Calculated properties

Within transition-state theory on r2SCAN+rVV10, the reaction O-H* + Hf(NMe2)4 → O-Hf(NMe2)3* + HNMe2 (Hf(NMe2)4 = tetrakis(dimethylamido)hafnium) at a full inhibitor layer of butanethiol (bound by BuSH + OH* → C4H9S* + H2O; 3.3 per nm²) on amorphous HfO₂ surface bearing 6.7 OH groups per nm² (surface cell area 1.19 nm², p = 10 Pa) (remark: not checked against measurements; no saddle was found; one patch of a glass that a learned potential made; the products lie above the transition state; with estimated vibrations) is found to have a log10(r_net / s⁻¹) per site at 150 °C, competing reactions neglected of -0.2, a log10(r_net / s⁻¹) per site at 250 °C, competing reactions neglected of -1.6 and a log10(r_net / s⁻¹) per site at 350 °C, competing reactions neglected of -2.5.
Within r²SCAN, an O atom (bonded to 2 In and 1 Ga; 3.53 Å from the defect) at an O vacancy (charge 0; the missing O was bonded to 2 In and 1 Zn; nearest metals In at 1.7 Å, In at 2.0 Å, Zn at 2.6 Å, Ga at 3.4 Å and Ga at 3.7 Å) in amorphous InGaZnO4 (remark: such values missed their lab check; a learned potential made the glass) is found to have a ¹⁷O NMR quadrupolar coupling parameter C_Q of 5.51 MHz and an EFG asymmetry parameter η of 0.77.
Within ωB97M-V//r2SCAN+rVV10, the reaction Ru(dmbd)(CO)3 → Ru(dmbd)(CO)2* + CO (Ru(dmbd)(CO)3 = tricarbonyl(2,3-dimethylbutadiene)ruthenium) on dimerized Si(100)-(2×1) surface saturated with one H atom per dimer atom (1.18 nm² supercell) (remark: r2SCAN+rVV10 missed its lab check on barriers) is found to have a reaction barrier from the adsorbed state of 1.55 eV and a transition-state energy referenced to the reactants at infinite separation of 0.87 eV.
Within HSE06 on r2SCAN geometries (VASP), Ga_Si at the (0001) double Shockley stacking fault (2SSF) of type (6,2) in SiC [#186] (4H structure, stacking in Zhdanov notation toward the Si-polar face, net charge -1, ΔE = E(site) − E(bulk h site on the polar fault's lower-energy side)) (remark: not checked against measurements; uncertain by about 0.01 eV from the potential step across the fault) is found to have a relative energy of the site in a cubic-stacked layer 0.9 Å from the fault centre towards the anion-terminated face of 0.215 eV, a site energy at 1.6 Å from the fault center toward the cation face (cubic stacking) of 0.148 eV and a site energy at 4.1 Å from the fault center toward the cation face (cubic stacking) of 0.077 eV.
Within r2SCAN-D4//ωB97X-D3(BJ), the gas-phase abstraction Ru(EtCp)2 + H → Ru(cyclo[C(CHCH3)CHCHCHCH])(EtCp) + H2 (remark: the same calculation in ωB97M-V missed its lab check on activation energies) is found to have an enthalpy of the doublet transition state relative to the separated reactants at 298 K of -8.6 kJ mol⁻¹.
Within PBEsol on rescaled r2SCAN geometries, a self-supporting film (orientation (110), thickness 1.24 nm) of RuSi (ruthenium silicide) [#221] (6 ML thick) (remark: not checked against measurements) is found to have a formation energy per atom relative to the parent bulk crystal at 0 K of 0.238 eV atom⁻¹ and an energy relative to bulk, normalised to the nominal surface area (T = 0 K) of 1.91 J/m².
Within ωB97M-V//r2SCAN+rVV10, the reaction O-H* + O-AlCl2* → (O)2AlCl* + HCl (later ligand exchange; following O-H* + AlCl3 → O-AlCl2* + HCl; the grafted Al is bonded to one O and one OH of the surface) on amorphous SiO₂ with 4.1 OH groups per square nanometer (1.45 nm² surface cell) (remark: r2SCAN+rVV10 missed its lab check on barriers; one patch of a glass that a learned potential made) is found to have an energy barrier of 1.34 eV.
The reaction [C4H9O3P]H* + HfCl4 → [C4H9O3P]HfCl3* + HCl at a full inhibitor layer of butylphosphonic acid (bound by BuPO3H2 → PC4H10O3* + ½ H2; 5.9 per nm²) on clean Mo(110) surface (1.54 nm² supercell) was studied in r2SCAN+rVV10 (remark: not checked against measurements; from a constrained structure, not a true saddle), where its transition-state energy referenced to the reactants at infinite separation equals 4.20 eV and its reaction barrier from the adsorbed state equals 4.57 eV.
Within RPBE on rescaled r2SCAN geometries, a self-supporting film (orientation (111), thickness 1.84 nm) of CoSi₂ (cobalt silicide) [#225] (atomic layers: 18, termination: Si on Co (both surfaces), as-cut outer layer spacing: 0.77 Å, adsorbate: N (ordered, top surface), coverage: 8.2 atoms/nm²) (remark: not checked against measurements) is found to have an adsorption energy per N atom relative to ½ N₂ (negative = bound, no ZPE) of 1.48 eV.
An In atom (bonded to 4 O; to 5 O without the defect; 2.73 Å from the defect) at an O vacancy holding one H (charge +1; as H on metal; the missing O was bonded to 3 In and 1 Zn; nearest metals In at 2.1 Å, In at 2.3 Å, Zn at 2.4 Å, In at 2.7 Å and Zn at 3.1 Å) in amorphous mixed oxide of indium, gallium and zinc in the atomic proportions 4:2:3 was studied in HSE06 on r2SCAN geometries (remark: such values missed their lab check, which had only other elements; a learned potential made the glass; the sign means little, as η is near 1), where its QCC C_Q for In-115 equals -95 MHz.
Within harmonic transition-state theory on rev-vdW-DF2, the cleavage of CNH* into NH* and a carbon adatom on the Si/Ti-terminated (131) facet of C54-phase TiSi₂ (axis convention a < b < c) (remark: this method missed its lab check on barriers) is found to have a log10(k_f/s⁻¹) at 200 °C of 0.9, a log10(k_f/s⁻¹) at 300 °C of 3.1 and a log10(k_f/s⁻¹) at 400 °C of 4.7.
Se_N in β-Si₃N₄ (isotropic average, 1 × 10²⁰ cm⁻³ defects of charge +1 at the N(2c) site on the C_3 axis, excluding scattering by free carriers) was studied in HSE06 (partly with r2SCAN force constants) + T-matrix and Boltzmann transport (remark: the same calculation in r2SCAN missed its lab check on dopants that give free carriers; this method makes the pure crystal's conductivity far too high), where its lattice thermal conductivity κ_L at 300 K in the mass-only approximation for defect scattering equals 110 W/(m·K).
the gas-phase dissociative ionization e⁻ + MoO2(NMe2)2 → MoO(NMe2)2⁺ + O + 2 e⁻ was studied in ωB97M-V//ωB97X-D3(BJ) (remark: not checked against measurements), where its 0 K thermochemical limit for the reaction equals 12.82 eV.
a free-standing (001) film of 3 cation layers cut from polar orthorhombic (Pca21) ZrO2 (polar axis c, bare, faces named by its polarization as cut) was studied in r2SCAN+rVV10 (remark: this method missed its lab check; the film left that phase as it relaxed, and what it became depends on the search), where its bulk-referenced out-of-plane strain between cation planes 1 and 2 (labeled from the face with positive bound polarization charge) equals 7.5 % and its bulk-referenced out-of-plane strain between cation planes 2 and 3 (labeled from the face with positive bound polarization charge) equals 7.4 %.
Within r2SCAN+rVV10//rev-vdW-DF2, the reaction Ru(dmbd)(CO)3* → Ru(CO)3* + dmbd* on Ru(0001) precovered with 10.1 H per nm² (1.59 nm² cell, dmbd: 2,3-dimethylbutadiene) (remark: the same calculation in rev-vdW-DF2 missed its lab check on clean surfaces' barriers; the search may have missed a lower arrangement of the layer; a lower path may have been missed; only an estimate, as no saddle converged) is found to have a reaction barrier measured from the adsorbed reactant of 1.03 eV and a transition-state level on the energy profile, with the gas-phase reactant as zero of -2.62 eV.
BH₂ adsorbed on the Ir (111) facet was studied in rev-vdW-DF2 (remark: this method missed its lab check), where its formation energy ΔE_f with respect to gaseous BH₃ and H₂ equals -2.28 eV.